First-principles data

compound	space group	system	method	remark	result
the aqueous oxidation of the Ge-Si bond of GeH2(SiH3)-SiH3 (a cluster model of SiGe) by H2O2 with HCl	-	3 further explicit waters, etchant at 1 mol/L, its parts already together, one-step oxidation	ωB97M-V/SMD//B3LYP-D4	this method missed its lab check	ΔG of the reactant complex vs. separated reactants (25 °C) 28.7 kJ mol⁻¹; Gibbs energy of the transition state relative to the separated reactants (Ge-O forms, Si-O forms, Ge-Si breaks, O-O breaks and H transfer, 25 °C) 140.6 kJ/mol; Gibbs free energy of the product complex relative to the separated reactants at 25 °C -424.5 kJ mol⁻¹
scission of CH₃NC(CH₂)NCH₃* into CH₃NC(CH₂)NCH₂* and H* on Si-terminated MnP-type RhSi(011) (cell axes ordered b < a < c)	-	-	r2SCAN+rVV10//rev-vdW-DF2	the same calculation in rev-vdW-DF2 missed its lab check	forward barrier Ea,fwd, referenced to the adsorbed reactant 1.02 eV
bare (001) surface of C54-TiSi₂	-	C atom (in C2H6Ga; bonded to 3 H and Ga, and to Ti of the surface; one of 2 alike) of reacted GaMe3 (split into C2H6Ga (on Si and Ti) and CH3 (on Si and Ti)), adsorbed at a surface density of 0.64 × 10¹⁴ per cm²	PBEsol ΔSCF on r2SCAN+rVV10 geometries	not checked against measurements; the thin slab distorts; the surface is metastable, as it has a lower form; other products may be lower	EB(C 1s) + Φ(adsorbate-free surface) − EB(C 1s, C bonded to 3 H and Ga in gas-phase GaMe3) -1.33 eV
oxygen vacancy with incorporated hydrogen near the interface between amorphous Al₂O₃ and the amorphous InGaZnO₄ beneath it	-	a-Al₂O₃ side of interface 1, d = 0.6 Å	HSE06	one site in one model; the passivant doesn't stay bonded at the defect; its depth differs with its charge	net spin magnetic moment in charge state +3 0.00 Bohr magnetons; shortest bond length of the H atom, to O, charge state +3 0.971 angstrom; IAO charge of the H atom, charge state +3 0.40 e
regular C-C bond with added H near the interface of SiO2 on the polar faces of 4H-SiC (model 4)	-	1.1 Å deep in 4H-SiC, interface 1, Si-face (0001) 4H-SiC/SiO₂	HISS	one site in one model; the passivant doesn't stay bonded at the defect; the defect moves or rebonds away from this site; not checked against measurements	passivation energy (negative if exothermic) relative to molecular H₂, for EF at the 4H-SiC mid-gap 0.68 eV
elementary step cyclo[C(CH₂CH₃)(SiI₂)CHCHCHCH]* ⟶ cyclo[C(CH₂CH₃)(SiI)CHCHCHCH]* + I* on the Ru/Si-terminated (110) facet of RuSi in the CsCl structure	-	-	optB88-vdW//rev-vdW-DF2	the same calculation in rev-vdW-DF2 missed its lab check	forward barrier Ea,fwd, referenced to the adsorbed reactant 0.37 eV
Sr-Cd compound SrCd	No. 221	-	PBEsol + Boltzmann transport with electron-phonon scattering	the same calculation in r2SCAN missed its lab check on Hall coefficients for a constant mean free path	weak-field ordinary Hall coefficient at 295 K 1.14 ×10⁻¹⁰ m³/C; lattice-scattering-limited Hall mobility at 295 K 5.7 cm² V⁻¹ s⁻¹
amorphous InGaZnO_x (In/Ga/Zn molar ratio 2/3/1)	-	Ga atom (bonded to 5 O; 3.80 Å from the defect) at interstitial H (charge -1; as H on metal; nearest metals Zn at 1.6 Å, Ga at 2.6 Å, Ga at 2.7 Å, Ga at 3.1 Å and Ga at 3.1 Å)	HSE06 on r2SCAN geometries	such values missed their lab check; a learned potential made the glass; usually not the lowest form at this charge	⁷¹Ga quadrupole coupling constant (C_Q) -20.9 MHz
beta-silicon nitride	No. 176	Si_{N}-V_{N} pair, charge 0, on the N site with 3 Si at 1.73 Å and the N site with 3 Si at 1.73 to 1.74 Å, atom: N with 3 Si at 1.76 to 1.77 Å, 2.7 Å from the defect	r²SCAN	leaves out electrons in basins with no nucleus	ground-state Bader charge of N -2.28 e; Bader charge difference Δq of N (defective minus pristine crystal) 0.03 e
aqueous-phase Si–O bond scission in the SiO₂ model cluster Si(OH)₃-OSi(OH)₃ by H2O with the assistance of H₂PO₄⁻	-	3 added explicit waters, c(etchant) = 1 mol/L, along the associative path	LC-ωPBE-D3(BJ)/SMD//B3LYP-D4	this method missed its lab check; the change with temperature is unreliable	log10 k (Eyring, per bond, k in s⁻¹, 80 °C, 1 M etchant) 3.1; log10 k (Eyring, per bond, k in s⁻¹, 160 °C, 1 M etchant) 3.1
CF on Ru(0001) with one hcp-hollow O per four surface Ru atoms in a (2×2) arrangement	-	molecular adsorption, coverage 0.99 nm⁻²	RPBE	at best metastable, as a reacted form is lower in r2SCAN+rVV10	minimum C-Ru distance between adsorbate C and surface Ru 2.02 angstrom
bare (100) face of TiN	-	surface Ti atom (bonded to 5 N, and to Si of the adsorbate; 0.1 Å below the adsorbate-free surface's top heavy atom) beside reacted SiHCl3 (split into Cl2HSi (on Ti) and Cl (on Ti)), adsorbed at a surface density of 0.86 × 10¹⁴ per cm²	RPBE ΔSCF on r2SCAN+rVV10 geometries	its lab check passed, but had no case like this; other products may be lower	Ti 2p3/2 relative binding energy (substrate line set to zero) -0.02 eV
SiF₃(OAc)(g) dissociating to SiF₃(g) and OAc(g)	-	-	ωB97M-V//ωB97X-D3(BJ)	not checked against measurements	bond dissociation energy at 0 K 5.49 eV
dissociative electron ionisation of an isolated InCl₃(AsH₃) molecule giving neutral InCl₂(AsH₃), Cl⁺ and 2 outgoing electrons	-	-	CCSD(T)//ωB97X-D3(BJ)	not checked against measurements	thermochemical onset at 0 K 16.81 eV
gaseous InH3(OMe2)	-	name: (dimethyl ether)trihydridoindium	PBE0-D3(BJ)//ωB97X-D3(BJ)	not checked against measurements; DFT may falsely share the charge between the ion's pieces	adiabatic ionization energy (rearranged cation) 8.32 eV
amorphous Al₂O₃ surface bearing 7.2 OH groups per nm²	-	Mo(CO)6 adsorbed on a full inhibitor layer of HCOOH (bound by HCOOH + OH* → CHO2* + H2O; 4.5 per nm²), less one molecule per cell,, lateral cell area 1.11 nm², under 10 Pa of gas	transition-state theory on r2SCAN+rVV10	not checked against measurements; one patch of a glass that a learned potential made; the slab has a lower form; with estimated vibrations	log10 θeq of the intact molecule at 250 °C, neglecting reactions -6.8
polar orthorhombic (Pca21) ZrO2 with Al on 6.25% of the cation sites and Ta on 6.25% of the cation sites	-	stress-free, one quasi-random Zr28Al2Ta2O64 cell, single domain, axis 1 the long one and 3 along the polarization as counted from fluorite	r2SCAN+rVV10	not checked against measurements	33 component of the piezoelectric stress tensor e -1.88 C/m²; 31 component of the piezoelectric stress tensor e -2.53 C/m²; 32 component of the piezoelectric stress tensor e -2.17 C/m²; 15 component of the piezoelectric stress tensor e -0.40 C/m²; 24 component of the piezoelectric stress tensor e 0.85 C/m²
gaseous Al(acac)2	-	name: bis(acetylacetonato)aluminium	B2GP-PLYP-D3(BJ)//ωB97X-D3(BJ)	not checked against measurements; a ground state's spin is unsure	adiabatic EA 1.05 eV; vertical photodetachment energy of the anion 1.30 eV
gas-phase reaction HfH4 + H2O → HfH3(OH) + H2	-	-	ωB97M-V//PBE0-D3(BJ)	not checked against measurements; the reactants first form a complex; the barrier from the reactants' complex may be much higher	ΔH‡ (298 K), one step, relative to separated reactants -51.8 kJ mol⁻¹; ΔG‡ (298 K, 1 bar), one step, relative to separated reactants -16 kJ mol⁻¹; ΔG‡ (500 K, 1 bar), one step, relative to separated reactants 9 kJ mol⁻¹; ΔG‡ (700 K, 1 bar), one step, relative to separated reactants 33 kJ mol⁻¹
aqueous-phase reaction of HF₂⁻ with Si(OH)F₂-SiH₃ (Si cluster model) that breaks the Si-Si bond	-	3 added explicit waters, c(etchant) = 1 mol/L, along the associative path	DLPNO-CCSD(T)/CBS//B3LYP-D4 plus ωB97M-V/SMD solvation	this method missed its lab check; the change with temperature is unreliable	log10 k (Eyring, per bond, k in s⁻¹, 80 °C, 1 M etchant) 2.6
ruthenium aluminide	No. 221	P_{Ru} defect	PBEsol	not checked against measurements	formation energy relative to the most stable P site in the extreme Ru-rich limit, where a native defect has zero formation energy 3.51 eV; formation energy relative to the most stable P site in the extreme Al-rich limit, where a native defect has zero formation energy 1.24 eV; ΔEf relative to the most stable P site (midpoint chemical potentials) 2.37 eV
gaseous Ti(C5Me5)(OMe)2⁻	-	singlet, anion of: dimethoxo(pentamethylcyclopentadienyl)titanium	PBE0-D3(BJ)//ωB97X-D3(BJ)	a ground state's spin is unsure; more diffuse functions might bind the anion more; the ion is at best metastable	triplet energy relative to the singlet (without ZPE) -0.03 eV
cadmium sulfide	No. 186	shear displacement of 1/3[1̄21̄0] across the (101̄0) slip plane, slip between atomic layers 2.42 Å apart, 3% tension along the plane normal, energies as enthalpies at fixed normal stress	r²SCAN	-	slip vector magnitude 4.164 angstrom
α-cristobalite SiO₂(101) surface with 4.9 single silanol groups per nm²	-	C atom (in a molecule with no bond to the surface; bonded to 3 H and C) of intact adsorbed EtCOOH, adsorbed at a surface density of 0.61 × 10¹⁴ per cm²	PBEsol ΔSCF on r2SCAN+rVV10 geometries	its lab check passed, but had no case like this	BE(C 1s) relative to E_vac of the surface prior to adsorption (single-line experimental calibration) 290.57 eV
amorphous indium gallium oxide with an atomic In:Ga ratio of 1:1	-	In atom (bonded to 6 O; 2.85 Å from the defect) at interstitial H (charge +1; as a hydroxyl; nearest metals In at 2.7 Å, Ga at 2.7 Å, In at 2.7 Å, Ga at 2.8 Å and In at 2.9 Å)	LAK on r2SCAN geometries	such values missed their lab check, which had only other elements; a learned potential made the glass; includes a lasting rearrangement of the glass	¹¹⁵In C_Q 197 MHz
rocksalt MgO with 2 Mg replaced by Be in a supercell of 16 formula units	-	one quasi-random cell, (111) film clamped to the lattice of TiN, space group P1, pseudocubic axes a ≤ b ≤ c, single domain at 0 K and fixed strain	r2SCAN+rVV10 with PBEsol's Born charges and ε∞	this method missed its lab check; r2SCAN+rVV10 misses the rise in permittivity seen in real (Be,Mg)O films	minimum eigenvalue of the total (electronic + ionic) dielectric tensor 9.53; intermediate principal component of the diagonalized static dielectric tensor 10.0; static dielectric constant εs (largest principal component) 10.7
gas-phase reaction YCl2(OiPr) → YCl2 + OiPr	-	-	PBE0-D3(BJ)	-	Y-O bond length to the leaving ligand in the reactant 1.967 angstrom; cumulative Wiberg-Mayer bond order of the leaving ligand to the remaining fragment 1.05; inverse compliance constant of the breaking bond 350 N/m; Σq_Bader over the atoms of the leaving ligand, reactant state -0.67 e; electronic bond dissociation energy without fragment relaxation 495 kJ mol⁻¹
amorphous InGaZnO4 (cooled at 3 K/ps)	-	O atom (bonded to 1 In and 3 Zn; 3.58 Å from the defect) at an O vacancy holding one H (charge +1; as H on metal; the missing O was bonded to 1 Ga and 3 Zn; nearest metals Ga at 1.8 Å, Zn at 1.9 Å, Zn at 2.9 Å, Zn at 3.1 Å and Ga at 3.3 Å)	LAK on r2SCAN geometries	such values missed their lab check; a learned potential made the glass; includes a lasting rearrangement of the glass	¹⁷O quadrupolar coupling constant C_Q 2.64 MHz
tungsten carbide	No. 187	sodium diffusion via vacancies, substitutional on the W site, paired with V_W	r²SCAN	not checked against measurements; activation energies built on it missed their lab check	barrier to migration parallel to the (001) plane 3.79 eV; Em (3D), upper bound 4.23 eV; highest transition-state energy among the impurity hops, referenced to the ground-state impurity–vacancy complex 1.03 eV
single N-for-O substitution in an amorphous oxide with cation composition In:Ga:Zn = 1:1:2	-	O position with first-shell Ga at 1.80, 1.88 Å and Zn at 1.96 Å in the undefected host, EF at the CB minimum, (1/2)N₂ and (1/2)O₂ as energy references	DD-PBE0	a learned potential made the glass; not checked against measurements, and a related check on crystals missed; a single hole may be bound too weakly; one site in one model	defect formation energy E^f[X^q] for q = 0 4.37 eV
aqueous H4P2O7	-	singlet, closed by a hydrogen bond from an acidic OH to another of its oxygens, protonated at phosphoryl O ×4; ligand, in any protonation state: pyrophosphate	B3LYP-D4/C-PCM with 12 explicit outer waters	a species often fell apart among outer waters	average number of hydrogen bonds donated to outer-sphere water molecules 4; average hydrogen-bond number ⟨NHB⟩ (donor: outer waters, acceptor: solute) 6
pair of neutral Kr and Ag atoms in vacuum	-	for the lowest-energy unrestricted determinant found	scalar-relativistic r2SCAN	-	⟨S²⟩ at 0.7 Å 0.75; ⟨S²⟩ at 0.8 Å 0.76; ⟨S²⟩ at 0.9 Å 0.75; ⟨S²⟩ at 1 Å 0.75; ⟨S²⟩ at 1.1 Å 0.75; ⟨S²⟩ at 1.2 Å 0.75